DFT results

crystal  symmetry  case  method  remark  specific surface energy [J m-2]  experimental value
Cu₂Sb (001)  P4/nmm  6.1 Å thick film  DFT (PBE)  -  0.41  -
B1 BaS (110)  -  6.8 Å thick film  BLYP+D3(BJ)  doubtful: it includes the strain energy of another functional's geometry  1.10  -
TiNbC₂ (101̄0)  R3̄m  4.5 Å thick film  r2SCAN+rVV10  doubtful: it includes the strain energy of another functional's geometry  4.39  -
ScAlN₂ (110)  P4/mmm  4.3 Å thick film  DFT (r2SCAN)  doubtful: it includes the strain energy of another functional's geometry  1.17  -
BiCuSeO (100)  P4/nmm  5.9 Å thick film  DFT (PBE)  -  0.46  -
AlGa₂As₃ (112̄0)  P3m1  8.0 Å thick film  PET-OMat-S (machine-learned potential)  -  0.60  -
CdS (101̄0)  P6₃mc  7.3 Å thick film  DFT (PBEsol)  doubtful: it includes the strain energy of another functional's geometry  0.44  -
Ca₂SbBr (112̄0)  P6̄m2  7.9 Å thick film  AM05  -  0.32  -
VCr₃B₃C (010)  Amm2  7.3 Å thick film  DFT (PBEsol)  doubtful  4.05  -
Sb2Te3  Immm  (100) surface, 6.5 Å film  SevenNet-l3i5 (machine-learned potential)  -  0.18  -
NbRh (110)  P4/mmm  10.0 Å thick film  PET-OMat-S (machine-learned potential)  -  2.27  -
In₂O₃ (001)  C2/c  7.9 Å thick film  DFT (PBEsol)  -  0.88  -
CrB-type HfNi (010)  -  19.4 Å thick film  DFT (PBEsol)  -  1.90  -
BaPbSSe  R3m  (11-20) surface, 6.8 Å film  SevenNet-0 (machine-learned potential)  -  0.48  -
TaNb₂C₃ (001)  Immm  4.8 Å thick film  vdW-DF-cx  doubtful: it includes the strain energy of another functional's geometry  3.64  -
TiVO₄ (100)  I4̄m2  3.8 Å thick film  DFT-LDA  doubtful: it includes the strain energy of another functional's geometry  0.74  -
WMoC (001)  P2₁/c  12.1 Å thick film  DFT (PBEsol)  -  3.48  -
bcc Au (110)  -  7.0 Å thick film  EAM (force field)  -  1.19  Au (fcc, Fm-3m): mean surface energy = 1.4 J/m² (solid surface tension)
WMo₃ (010)  Cmmm  11.1 Å thick film  SevenNet-0 (machine-learned potential)  -  2.71  -
Fe₂CoAl (110)  P4/mmm  7.7 Å thick film  MACE-MPA-0 (machine-learned potential)  -  1.97  -
wurtzite AlN  P63mc  (10-10) surface, 10.8 Å film  PBE+D3(BJ)  doubtful: it includes the strain energy of another functional's geometry  2.53  -
K₂AgTaS₄ (010)  Fddd  6.8 Å thick film  LAK  doubtful: it includes the strain energy of another functional's geometry  0.21  -
CdZnSSe (112̄0)  P3m1  4.1 Å thick film  PET-OMAD-S (machine-learned potential)  -  0.25  -
t-HfO₂ (100)  -  12.4 Å thick film  DFT (PBEsol)  -  1.49  -
2H-ZnSe (101̄0)  -  6.9 Å thick film  DFT (PBE)  doubtful: it includes the strain energy of another functional's geometry  0.34  ZnSe (F-43m): surface energy = 0.6 J/m² ((110) face, fracture energy, fracture experiments)
PdCu3As2  P-4m2  (001) surface, 5.9 Å film  PW91  doubtful: it includes the strain energy of another functional's geometry  0.67  -
NbWGe₂Si₂ (100)  C2/m  16.3 Å thick film  DFT (PBEsol)  -  1.95  -
Sr₂ZnWO₆ (010)  P2₁/c  5.6 Å thick film  DFT (r2SCAN)  doubtful: it includes the strain energy of another functional's geometry  1.09  -
CsKBr2  P-3m1  (11-20) surface, 4.7 Å film  PET-OMat-S (machine-learned potential)  -  0.13  -
LiGaTe₂ (112̄0)  R3m  11.0 Å thick film  DFT (r2SCAN)  doubtful: it includes the strain energy of another functional's geometry  0.19  -
SrFe₂O₃ (100)  Cmmm  3.8 Å thick film  MACE-MPA-0 (machine-learned potential)  -  0.81  -
ZrPtSi  Pnma  (010) surface, 3.9 Å film  DFT (PBEsol)  doubtful: it includes the strain energy of another functional's geometry  2.37  -